Calculated properties

mBJ run on SrPb5Te6 (space group C2/m) finished: calculated band gap = 1.51 eV
HSE06 run on MnFeCo3Ni3 (space group Cmmm) finished: calculated band gap = 0.00 eV
r2SCAN run on Ru4Cu3Ag2 (space group Imm2), at 8 GPa finished: calculated band gap = 0.00 eV
r2SCAN run on NbMoCo (space group I4mm) finished: calculated band gap = 0.00 eV
HSE06 run on cubic tantalum carbide, -2.4% biaxial strain in the (111) plane finished: calculated band gap = 0.00 eV
HSE06 run on Cs3TaO2S2 (space group Imm2) finished: calculated band gap = 4.05 eV
HSE06+D3(BJ) run on C34H42N6NiS4 (space group P-1), at 1.5 GPa (remark: doubtful: the cell isn't fully relaxed) finished: calculated band gap = 1.25 eV
PBEsol run on Fe6Si (space group R-3m), at 5 GPa finished: calculated band gap = 0.00 eV
HSE12s run on LaZn2SbAs (space group P4/nmm) finished: calculated band gap = 0.00 eV
HSE06 run on Mg2Cu3SbO6 (space group R-3c), -2.4% biaxial strain in the (10-10) plane finished: calculated band gap = 2.69 eV
HSE06 run on tetrataenite (NiFe), +3.38% shear strain between [100] and [001] finished: calculated band gap = 0.00 eV
SCAN run on Ca2Ag (space group I4/mcm) finished: calculated band gap = 0.00 eV
HSE06 run on LaYTa2O8 (space group P2) finished: calculated band gap = 5.55 eV
MN15-L run on C4H8N2O4 (space group C2/m), at 6 GPa finished: calculated band gap = 3.53 eV
PBEsol run on In2GaSb3 (space group C2/m), C2/m order finished: calculated band gap = 0.00 eV
PBEsol run on Ca4AgSnN2 (space group Amm2), +1.2% uniaxial strain along [001] finished: calculated band gap = 0.00 eV